Calculated properties

Formula  Symmetry  Case  Method  Remark  Result
ScAgPo2  P-3m1  at 300 K  r²SCAN+rVV10  -  a-axis lattice thermal conductivity 1.0 W/m-K; b-axis lattice thermal conductivity 1.0 W/m-K; lattice part of the thermal conductivity along c 1.0 W/m-K
Bi2TiO5  Pnma  -  DFT-r2SCAN  has imaginary modes  ε_s 38.0
ZnMnCr4S8  F-43m  -  DFT-r2SCAN  -  phonon free energy F_ph(50 K) 46 meV per atom; phonon free energy F_ph(100 K) 44 meV per atom; phonon free energy F_ph(200 K) 33 meV per atom; phonon free energy F_ph(298 K) 12 meV per atom; phonon free energy F_ph(600 K) -92 meV per atom; phonon free energy F_ph(1000 K) -288 meV per atom
Tl2TiO3  Pnma  at 300 K  DFT-r2SCAN  -  cubic-to-harmonic force ratio in percent at classical thermal displacements 18; percentage contribution of four-phonon processes to the scattering of heat-carrying phonons 20; coherences' conductivity κ_C as a percentage of total lattice thermal conductivity 25
NASICON-type Na4Zr2Si3O12  -  -  DFT-r2SCAN  -  maximum polar-mode LO frequency ω_LO 1104 cm-1
CaV4O8  Cm  -  DFT-HSE06  -  ion-clamped dielectric constant 6.44; index of refraction 2.54; refractive index anisotropy (Δn) 0.398; optical reflectivity at photon energies below E_g 0.189; electronic dipole polarizability 22.4 Å³ per formula unit
Rb2Pt(IO3)6  R-3  at 600 K  DFT-r2SCAN  -  upper cut-off frequency enclosing 50% of the integrated spectral thermal conductivity κ(ω) 34 cm-1; upper cut-off frequency enclosing 90% of the integrated spectral thermal conductivity κ(ω) 159 cm-1
strontium borophosphate (SrBPO5)  P3121  -  DFT-r2SCAN  -  ε_s 8.1